First-principles data

We ran optB88-vdW on the point defect Ge_Si (next to 1 Co, 6 Ni and 6 Si) in rhombohedral Co1 Ni3 Si4 in R3, #146 (1 out of 16) (remark: doubtful: it includes the strain energy of another functional's geometry) and found that its substitution energy is 0.62 eV.

When the point defect Si_Sb in rhombohedral Ge1 Sb2 Te4 in R-3m, #166 (1 out of 8) is calculated with GGA-PBEsol, the substitution energy is 0.32 eV.

We ran GGA-PBE on the point defect O_N (next to 2 Hf and 4 Ti) in monoclinic Hf1 N5 Ti4 in C2/m, #12 (1 out of 15) and found that its substitution energy is -1.61 eV.

When the point defect Al_Ge (next to 3 C) in rhombohedral C1 Ge3 in R3m, #160 (1 out of 21) is calculated with DFT-LDA, the substitution energy is -1.72 eV.